First-principles data

[optB86b-vdW on r2SCAN geometries] Ta2AlC in P63/mmc, Nb migration by the interstitial mechanism (remark: not checked against measurements): migration barrier within the (001) plane = 1.18 eV, upper-bound activation energy for migration in three dimensions = 6.59 eV, transition-state solution energy of Nb, highest saddle, vs. elemental bulk Nb = 3.95 eV
[r2SCAN+rVV10] α-cristobalite SiO2(101) with 4.9 single silanols per nm², band of the bend of OH bonded to Si (mixed with the Si-O stretch of OH bonded to Si; motion of the slab's own bonds; 2 modes per cell) at the reacting site before the step O-H* + HfBr4 → O-HfBr3* + HBr, 1.6 nm² cell (remark: not checked against measurements): IR intensity per cell with the field normal to the surface = 2.3 km/mol
[PBEsol on r2SCAN geometries] zirconium (Zr) in P6_3/mmc, Be diffusing interstitially (remark: not checked against measurements; activation energies built on it missed their lab check): E_m (3D) = 0.60 eV
[r2SCAN] GaN (wurtzite), Lu content 33.3% of cation sites, (0001) film at +2% biaxial strain, one quasi-random Ga32Lu16N48 cell, lowest unconstrained path found for polarization reversal in 48 formula units (remark: not checked against measurements): energy barrier to polarisation reversal, ΔE_b = 63.0 meV per formula unit
[ωB97X-D3(BJ)] gaseous LaEt2(OH)⁺, doublet, rearranged, cation of: diethyl(hydroxo)lanthanum: ZPE correction = 3.738 eV
[r2SCAN+rVV10] amorphous SiCN:H with a hydrogen content of 21 at.% (simulation cell Si46N32C26H28), reaction Si-C + H2 → Si-H + H-C of one molecule with one Si-C bond, at one 1.91 Å bond picked as typical, with the attacked Si bonded to 2 N and 2 C, and the leaving C to 1 H and 3 Si at angles of 97°, 112° and 127° to the bond, at the transition state (remark: the glass is a bond-switching model; other bonds change too): net Bader charge of the silicon atom under attack = 2.90 e, Bader charge q(C) of the leaving atom = -1.82 e, QTAIM charge of the molecule's attacking H atom = -0.57 e, Bader charge q(H) of the transferred atom = 0.14 e
[binary-encounter-Bethe (BEB) theory on G0W0 levels//ωB97X-D3(BJ)] gaseous GaH3(C2H4), name: (ethylene)trihydridogallium (remark: not checked against measurements): electron-impact ionization rate constant (Maxwellian EEDF, T_e = 2 eV) = 2.4e-16 m³/s, electron-impact ionization rate constant (Maxwellian EEDF, T_e = 3 eV) = 2.1e-15 m³/s, electron-impact ionization rate constant (Maxwellian EEDF, T_e = 5 eV) = 1.4e-14 m³/s, electron-impact ionization rate constant (Maxwellian EEDF, T_e = 10 eV) = 7.1e-14 m³/s
[r2SCAN] silicon carbide (SiC) in P6_3mc, S substituting for C at an a-type threading edge dislocation (TED), 4H polytype, Burgers vector 1/3⟨11-20⟩, line along [0001], glide plane (1-100), lowest core structure found, one defect per 10.1 Å of line (remark: not checked against measurements): Fermi level above the bulk VBM at which the defect at the core changes between charge states +1 and 0 = 0.95 eV, charge transition level ε(+2/+1) in the bulk, relative to the VBM = 2.14 eV, charge transition level ε(+1/0) in the bulk, relative to the VBM = 2.36 eV
[r2SCAN] amorphous ternary oxide containing gallium and zinc in a mole ratio of 1 to 2, O atom (bonded to 1 Ga and 3 Zn; 3.07 Å from the defect) at an O vacancy holding one H (charge -1; as H on metal; the missing O was bonded to 4 Zn; nearest metals Zn at 1.7 Å, Zn at 2.0 Å, Zn at 2.3 Å, Zn at 2.7 Å and Zn at 3.3 Å) (remark: such values missed their lab check; a learned potential made the glass; it may ionize in a larger cell; metals trap two of the electrons, and in HSE06 such forms are almost never as stable as charge +1; includes a lasting rearrangement of the glass): ¹⁷O quadrupole coupling constant (C_Q) = 1.77 MHz, EFG tensor asymmetry = 0.79
[B3LYP-D4/C-PCM] the intermediate in the aqueous cleavage of the Si-N bond of Si(NH2)3-NH2 (a cluster model of silicon nitride) by HF, 4 further explicit waters, etchant at 1 mol/L, associative path; at this point: adduct: Si–N_LG distance (LG: leaving group) = 2.011 Å, d(Si–F) of the new bond = 1.717 Å, angle of the new bond relative to the bond to the leaving group = 179 °
[r2SCAN with HSE06 band edges] ordered In0.5Al0.5P in P-4m2, Li_Al, in the growth that favours it most, with chemical potentials relative to the elements of -1.19 eV for Li and -1.38 eV for Al (remark: not checked against measurements): energy of formation for net charge -2 with the electron chemical potential at the VBM = 3.55 eV, ΔH_f (E_F = E_VBM + E_g/2) = 1.29 eV
[DD-RSH-CAM] ordered Ga0.875Al0.125As in F-43m, P_Al, an ordered alloy: free-to-bound emission linewidth at 300 K (electron capture in charge state +2) = 0.23 eV
[RPBE on rescaled r2SCAN geometries] rhodium (Rh) in Fm-3m, isolated [110] nanowire with a diameter of 1.67 nm, made, 43 atoms per repeat, 300 K, current along the wire (remark: not checked against measurements; functionals differ widely on its moments): ballistic Landauer conductance = 44.7 G₀, ballistic conductance per unit area = 1.54 ×10¹⁵ S/m², ratio of ballistic conductance per cross-sectional area to that of the bulk = 0.679, (σ/τ)/(σ/τ)_bulk at equal constant τ = 0.397
[r2SCAN+rVV10] otherwise uncovered (110) surface of GaSb, reaction SiH3* → SiH2* + H* (decomposition of an adsorbed fragment; the group's H moves to a surface Ga atom that is two bonds from its site, and its Si atom bonds to a surface Sb atom that is bonded to its site) at two bonded surface atoms (Ga-SiH3 and Sb-H), 1.58 nm² cell (remark: not checked against measurements): reaction energy ΔE = 0.71 eV, ΔE_rxn, product at the best site found = 0.64 eV
[r2SCAN+rVV10] F-covered monoclinic HfO2(-111), 18.3 F atoms/nm², reaction Hf(CF3COO)4* → Hf vacancy + Hf(CF3COO)4(g) at a top Hf atom (originally bonded to 6 F; already out on the surface, 6.3 Å from its lattice site), in a rebuilt form of the surface, 1.31 nm² cell (remark: not checked against measurements; crowded by its periodic images; includes a rearrangement of the surface; the surface has many rebuilt forms, and lower ones may exist; the surface is metastable, as it has a lower form): etch product desorption energy = 4.89 eV
[r2SCAN] V-doped Σ11 (113)[1-10] symmetric tilt grain boundary in fcc Cu, substituting on the most open Cu site, one solute atom per 0.85 nm² (remark: this method missed its lab check): energy of the segregated solute minus that of the solute on a substitutional site in bulk Cu = -0.10 eV